Calculated properties

Compound, Space group, System, Method, "E_rel (reference: C2/m ordering, 65% unlike pairs) [meV/atom]"
WSeTe, "C2/m, No. 12", "C2/m ordering, 55% unlike pairs", PET-OMAD-S+D3(BJ) (machine-learned potential), 1.783